DFT results

r2SCAN with HSE06 band edges + a polaron self-interaction correction predicts that scandium at the zinc position in cubic MgSe4Zn3 [P-43m] (ordered phase of the alloy) (remark: such peaks were too low in GaN; this method missed its lab check on levels) has a free-to-bound emission peak (radiative hole capture, initial q = 0) of 2.03 eV.

r2SCAN with HSE06 band edges + a polaron self-interaction correction gives copper at the aluminum position in cubic Al3GaP4 [P-43m] (ordered phase of the alloy) (remark: such peaks were too low in GaN; this method missed its lab check on levels) a peak emission energy E_em for electron capture at charge -1 (if radiative) of 0.73 eV.